* dashkovaite (C$_{2}$H$_{6}$MgO$_{6}$): r2SCAN with spin–orbit coupling valence-band spin splitting Δ$_{v}$ 0.00 meV, valence-band linear Rashba/Dresselhaus spin-splitting coefficient 0.00 eV Å, spin-orbit-induced spin splitting in the conduction band 0.00 meV, conduction-band spin-splitting constant α 0.00 eV Å
* potassium sodium silver bromide KNaAgBr$_{3}$ in #11: r2SCAN with spin–orbit coupling valence-band spin splitting Δ$_{v}$ 0.00 meV, valence-band linear Rashba/Dresselhaus spin-splitting coefficient 0.00 eV Å, spin-orbit-induced spin splitting in the conduction band 0.00 meV, conduction-band spin-splitting constant α 0.00 eV Å
* Rb3Ba2PaO6 in C2/m: r2SCAN with spin–orbit coupling valence-band spin splitting Δ$_{v}$ 0.00 meV, valence-band linear Rashba/Dresselhaus spin-splitting coefficient 0.00 eV Å, spin-orbit-induced spin splitting in the conduction band 0.00 meV, conduction-band spin-splitting constant α 0.00 eV Å
* Br$_{2}$ClOTa in #12: r2SCAN with spin–orbit coupling valence-band spin splitting Δ$_{v}$ 0.00 meV, valence-band linear Rashba/Dresselhaus spin-splitting coefficient 0.00 eV Å, spin-orbit-induced spin splitting in the conduction band 0.00 meV, conduction-band spin-splitting constant α 0.00 eV Å
* niobium oxide Nb$_{2}$O$_{3}$ in #148: r2SCAN with spin–orbit coupling valence-band spin splitting Δ$_{v}$ 0.00 meV, valence-band linear Rashba/Dresselhaus spin-splitting coefficient 0.00 eV Å, spin-orbit-induced spin splitting in the conduction band 0.00 meV, conduction-band spin-splitting constant α 0.00 eV Å
* ordered SnSe$_{1.5}$S$_{0.5}$ in #6: r2SCAN with spin–orbit coupling valence-band spin splitting Δ$_{v}$ 9 meV, spin-orbit-induced spin splitting in the conduction band 8 meV
* AtF$_{2}$NaO$_{2}$ in #63: r2SCAN with spin–orbit coupling valence-band spin splitting Δ$_{v}$ 0.00 meV, valence-band linear Rashba/Dresselhaus spin-splitting coefficient 0.00 eV Å, spin-orbit-induced spin splitting in the conduction band 0.00 meV, conduction-band spin-splitting constant α 0.00 eV Å
* Li-Zr-Ni-Al compound LiZrNiAl in #216: r2SCAN with spin–orbit coupling valence-band spin splitting Δ$_{v}$ 100 meV, spin-orbit-induced spin splitting in the conduction band 0.00 meV
* CaPb4Te5 in I4/mmm: r2SCAN with spin–orbit coupling valence-band spin splitting Δ$_{v}$ 0.00 meV, valence-band linear Rashba/Dresselhaus spin-splitting coefficient 0.00 eV Å, spin-orbit-induced spin splitting in the conduction band 0.00 meV, conduction-band spin-splitting constant α 0.00 eV Å
* C$_{8}$H$_{16}$N$_{4}$S$_{2}$ in #2: r2SCAN with spin–orbit coupling valence-band spin splitting Δ$_{v}$ 0.00 meV, valence-band linear Rashba/Dresselhaus spin-splitting coefficient 0.00 eV Å, spin-orbit-induced spin splitting in the conduction band 0.00 meV, conduction-band spin-splitting constant α 0.00 eV Å
* GeS$_{2}$Se$_{2}$Sr$_{2}$ in #11: r2SCAN with spin–orbit coupling valence-band spin splitting Δ$_{v}$ 0.00 meV, valence-band linear Rashba/Dresselhaus spin-splitting coefficient 0.00 eV Å, spin-orbit-induced spin splitting in the conduction band 0.00 meV, conduction-band spin-splitting constant α 0.00 eV Å
* Ba6SrZr(BO3)6 in R-3: r2SCAN with spin–orbit coupling valence-band spin splitting Δ$_{v}$ 0.00 meV, valence-band linear Rashba/Dresselhaus spin-splitting coefficient 0.00 eV Å, CB split-off energy 0.072 eV, spin-orbit-induced spin splitting in the conduction band 0.00 meV, conduction-band spin-splitting constant α 0.00 eV Å